Computed values

Within DFT-PBEsol, cubic CrMn₂Ni (Fm3̄m, No. 225) (remark: doubtful) is found to have a formation energy per atom of 0.05 eV atom⁻¹.
In2AlP2As (P3m1) was studied in HSEsol, where its absorption edge at α = 10 μm⁻¹ equals 2.668 eV, its optical reflectance for 589 nm light equals 29.76 %, its n at 589 nm equals 3.394, its k at 589 nm equals 0.142, its n at 193 nm equals 1.601 and its k at 193 nm equals 2.696.
Within DFT (r2SCAN), monoclinic Ga₂AlP₃ (Cm, No. 8) (+1% isotropic strain within the (010) plane) is found to have a cell volume per atom of 20.6 Å³ per atom.
Ge2MnTe4 (R-3m) was studied in r2SCAN+rVV10, where its DOS within ~0.2 eV of E_F equals 0.417 states/eV per atom, its spin polarization near the Fermi level equals 59.35 % and its maximum spin magnetic moment on a single atom equals 3.896 Bohr magnetons.
Within v2-sregTM, InSb (Pmna) (+1.5% uniaxial strain along [001]) is found to have a DOS within ~0.4 eV of E_F of 0.534 states/eV per atom.
Within hybrid DFT (HSE06), half-Heusler TiPtGe (F4̄3m, No. 216) ([110] axis strained uniaxially by +0.75%) is found to have a calculated smallest valence-to-conduction band gap at the same k-point of 2.541 eV, a direction-averaged hole mass m_h (harmonic mean) of 0.583 mₑ, a strain energy E_s of 0.611 meV/atom and a uniaxial stress σ (positive in tension) of 1.511 GPa.
hexagonal VCrGaC (P6₃mc, No. 186) was studied in DFT (LDA), where its cell volume per atom equals 10.9 Å³ per atom.
Within HSE12s, tetragonal Be₂SnPbAs₄ (I4̄, No. 82) is found to have a calculated band-gap energy of 0.57 eV.